DFT results

Calculations on a Cl atom (in Cl2Sn; bonded to Sn, and to Si of the surface; one of 2 alike) of reacted SnCl4 (split into Cl2Sn (on Co and Si) and 2 × Cl (on Co and Si)) on adsorbate-free (111) surface of CoSi2 with Si/Co/Si as its top three atomic layers (adsorbate coverage of 0.91 per nm²) with RPBE ΔSCF on r²SCAN+rVV10 geometries (remark: its lab check passed, but had no case like this; other products may be lower) yield an E_B(Cl 2p3/2) (E_F = 0, calibrated to one experimental line) of 198.66 eV.
Calculations on a Cl atom (bonded to Ta; 2.4 Å above the adsorbate-free surface's top heavy atom; one of 2 alike) of intact adsorbed TaCl5 on pristine (101) facet of anatase TiO2 (adsorbate coverage of 0.86 per nm²) with HSE06 ΔSCF on r²SCAN+rVV10 geometries (remark: its lab check passed, but had no case like this) yield an E_B(Cl 2p3/2) (adsorbate-free surface E_vac = 0, calibrated to one experimental line) of 204.29 eV.
With HSE06 ΔSCF on r²SCAN+rVV10 geometries, we obtain for a Cl atom (bonded to Cl, and to Zr of the surface) of intact adsorbed Cl2 on pristine (-111) facet of m-ZrO2 (adsorbate coverage of 0.75 per nm²) (remark: its lab check passed, but had no case like this; at best metastable, as a reacted form is lower; less sure, as electrons probably drifted into a level that the hole pulls down) an E_B(Cl 2p3/2) (adsorbate-free surface E_vac = 0, calibrated to one experimental line) of 206.47 eV.
Calculations on a Cl atom (bonded to Zr, and to 3 W of the surface) of intact adsorbed ZrCl4 on bare W(110) (coverage 0.88 per nm²) with RPBE ΔSCF on r²SCAN+rVV10 geometries (remark: its lab check passed, but had no case like this; partly dissociated, with a bond stretched by over 18%) yield an E_B(Cl 2p3/2) (E_F = 0, calibrated to one experimental line) of 199.68 eV.
Calculations on a Cl atom (in Cl3Hf; bonded to Hf; Cl-Hf 2.33 Å; one of 2 alike) of the adsorbed product of the step HfCl4 → HfCl3* + Cl* on clean InAs(110) (adsorbate coverage of 0.64 per nm²) with HSE06 ΔSCF on r²SCAN+rVV10 geometries (remark: its lab check passed, but had no case like this; the product may have lower forms) yield an E_B(Cl 2p3/2) (adsorbate-free surface E_vac = 0, calibrated to one experimental line) of 204.65 eV.
Calculations on a Cl atom (bonded to Ta of the surface; one of 3 alike) of reacted PCl3 (split into P (on N and Ta) and 3 × Cl (on Ta)) on structurally distorted (100)-oriented cubic TaN with a bare surface (adsorbate coverage of 0.65 per nm²) with RPBE ΔSCF on r²SCAN+rVV10 geometries (remark: its lab check passed, but had no case like this; the thin slab distorts; the surface is metastable, as it has a lower form; the slab is probably too thin, so it may be 0.4 eV off; other products may be lower) yield an E_B(Cl 2p3/2) (E_F = 0, calibrated to one experimental line) of 198.21 eV.
Calculations on a Cl atom (in Cl4Ta; bonded to Ta, and to Pt of the surface; one of 2 alike) of the adsorbed product of the step TaCl5 → TaCl4* + Cl* on bare Pt(111) (coverage 0.94 per nm²) with r²SCAN ΔSCF on r²SCAN+rVV10 geometries (remark: its lab check passed, but had no case like this; the program warned about the relaxation's electronic state; the product may have lower forms) yield an E_B(Cl 2p3/2) (E_F = 0, calibrated to one experimental line) of 197.91 eV.
Calculations on a Cl atom (in Cl3Si; bonded to Si, and to Ru of the surface; one of 2 alike) of the adsorbed product of the step SiCl4 → SiCl3* + Cl* on adsorbate-free Ru(0001) (adsorbate coverage of 0.99 per nm²) with RPBE ΔSCF on r²SCAN+rVV10 geometries (remark: its lab check passed, but had no case like this; the product may have lower forms) yield an E_B(Cl 2p3/2) (E_F = 0, calibrated to one experimental line) of 199.18 eV.
Calculations on a Cl atom (bonded to 3 Co of the surface; one of 2 alike) of the adsorbed product of the step SiH2Cl* → SiH2* + Cl* (earlier: SiH2Cl2 dissociates at its bond to Cl) on adsorbate-free Co(0001) (adsorbate coverage of 1.19 per nm²) with RPBE ΔSCF on r²SCAN+rVV10 geometries (remark: its lab check passed, but had no case like this; the product may have lower forms) yield an E_B(Cl 2p3/2) (E_F = 0, calibrated to one experimental line) of 198.65 eV.
Calculations on a Cl atom (in Cl2OV; bonded to V; one of 2 alike) of the adsorbed product of the step N-H* + VOCl3 → N-VOCl2* + HCl on (0001) face of beta-Si3N4 bearing 6.0 NH2 and 6.0 NH species per square nanometre (adsorbate coverage of 0.67 per nm²) with r²SCAN ΔSCF on r²SCAN+rVV10 geometries (remark: its lab check passed, but had no case like this; the product may have lower forms; less sure, as electrons probably drifted into a level that the hole pulls down) yield an E_B(Cl 2p3/2) (adsorbate-free surface E_vac = 0, calibrated to one experimental line) of 203.27 eV.
Calculations on a Cl atom (in BCl2; bonded to B) of the adsorbed product of the step BCl3 → BCl2* + Cl* on bare (0001) surface of α-Al2O3 (adsorbate coverage of 0.73 per nm²) with PBEsol ΔSCF on r²SCAN+rVV10 geometries (remark: its lab check passed, but had no case like this; the product may have lower forms) yield an E_B(Cl 2p3/2) (adsorbate-free surface E_vac = 0, calibrated to one experimental line) of 206.72 eV.
With r²SCAN ΔSCF on r²SCAN+rVV10 geometries, we obtain for a Cl atom (in Cl3Zr; bonded to Zr, and to Ge of the surface) of the adsorbed product of the step ZrCl4 → ZrCl3* + Cl* on bare Ge(100) slab with p(2×2) dimer buckling (adsorbate coverage of 0.78 per nm²) (remark: its lab check passed, but had no case like this; the product may have lower forms) an E_B(Cl 2p3/2) (adsorbate-free surface E_vac = 0, calibrated to one experimental line) of 203.43 eV.